Calculated properties

amorphous SiO2 with 4.1 OH per nm², band of the bend of OH bonded to Si (mixed with the motion of the slab's own bonds; the 3rd highest in wavenumber of 3 such; one mode per cell) at the reacting site before the step O-H* + O-MoOCl3* → (O)2MoOCl2* + HCl (earlier: MoOCl4 binds at O-H and loses Cl as HCl), 1.5 nm² cell by r2SCAN+rVV10 (remark: one small patch, and a learned potential made the glass) → share of the named motion in the band 63 %